Formula; Case; Method; Remark; Ga 1s binding energy shift in the initial-state approximation, relative to the Ga mean in the pristine film [eV]; Ga 1s binding energy shift without final-state effects, relative to the same atom in the absence of the defect [eV]
InGaZnO4 with an amorphous structure; "Ga atom (bonded to 4 O; 3.39 Å from the defect) at an O vacancy (charge +2; the missing O was bonded to 2 In and 1 Ga; nearest metals In at 2.3 Å, In at 2.5 Å, Ga at 3.0 Å, In at 3.2 Å and Ga at 3.4 Å)"; r2SCAN; "not checked against measurements; a learned potential made the glass; without the cell's charged background, about 0.2 eV higher per unit of positive charge; with the core hole its sign may differ"; -0.16; -0.21